Calculated properties

[r2SCAN+rVV10] Cr(110) deposited on NaF(110): interfacial separation = 2.18 Å
[r2SCAN] amorphous Hf0.9Si0.1O2 on GaN (remark: a learned potential made the glass): density ρ of the insulating film = 8.129 g/cm^3, ε_inf (insulator) = 3.819
[r2SCAN with HSE06 band edges] TaNi3/Si(001) metal-semiconductor junction (remark: this method failed its lab check): n-SBH = 0.50 eV, p-SBH = 0.62 eV
[r2SCAN+rVV10] hexagonal AuSn(0001)/orthorhombic Si2N2O(100) interface: shortest distance across the interface = 2.10 Å
[r2SCAN with HSE06 band edges] ZrAg/AlN(000-1) metal-semiconductor junction (remark: this method failed its lab check): n-SBH = 2.40 eV, p-SBH = 3.21 eV
[r2SCAN+rVV10] hexagonal SrPd5(0001)/trigonal TiSe2(0001) interface: work of separation per unit area = 1.72 J/m2, shortest distance across the interface = 2.48 Å, contact potential difference V_CPD = -1.60 eV
[r2SCAN+rVV10 with HSE06 band edges] L-Mg2NF(001) covered by tetragonal TiAl3(001) (remark: this method failed a lab check: a barrier's change between two metals on one substrate): n-SBH = 0.66 eV, p-SBH = 3.01 eV
[r2SCAN] Pt3Lu–HfO2 interface (remark: a learned potential made the glass): work function of the metal surface exposed by separating the interface = 3.853 eV, ideal work of separation with unrelaxed surfaces = 2.335 J/m2